{"formula": "orthorhombic Cs3IO5", "sg": "Cmcm", "xc": "r2SCAN", "dNN(I–O) [Å]": 1.83, "dNN(Cs–O) [Å]": 2.94}
{"formula": "Ba2PaZrO6", "sg": "P4/mmm", "xc": "r2SCAN", "plasma energy ħω_p [eV]": 1.21, "rms band velocity at the Fermi level [×10⁵ m/s]": 1.30, "ρ0 × λ [×10⁻¹⁶ Ω m²]": 103, "lowest plasma frequency ωp [eV]": 0.38, "maximum plasma energy ħω_p [eV]": 1.46, "product of resistivity and electron mean free path along the most favourable axis [×10⁻¹⁶ Ω m²]": 85.0}
{"formula": "trigonal MnHgSbI6", "sg": "P312", "xc": "r2SCAN+U+rVV10", "volume per atom [Å^3/atom]": 38.2}
{"formula": "orthorhombic In2Zn3Ba3", "sg": "Cmcm", "xc": "r2SCAN", "volume per atom [Å^3/atom]": 31.2}
{"formula": "monoclinic Ac2CeRb3Te6", "sg": "C2/m", "xc": "r2SCAN+rVV10", "saturation magnetisation μ_0M_s [T]": 0.023}
{"formula": "BaPd12Ge6", "sg": "R-3m", "xc": "r2SCAN", "average volume of barium atoms by Bader partitioning [Å3]": 27.2, "average volume of palladium atoms by Bader partitioning [Å3]": 18.3, "average volume of germanium atoms by Bader partitioning [Å3]": 14.0}
{"formula": "rhombohedral Cu3Ba3Si2", "sg": "R-3m", "xc": "r2SCAN", "average volume of barium atoms by Bader partitioning [Å3]": 27.7, "average volume of copper atoms by Bader partitioning [Å3]": 19.4, "average volume of silicon atoms by Bader partitioning [Å3]": 28.4}
{"formula": "hexagonal ZnLaGe", "sg": "P63/mmc", "xc": "r2SCAN", "elastic constant C11 [GPa]": 153, "elastic constant C12 [GPa]": 33.7, "elastic constant C13 [GPa]": 53.8, "elastic constant C33 [GPa]": 95.2, "elastic constant C44 [GPa]": 60.3}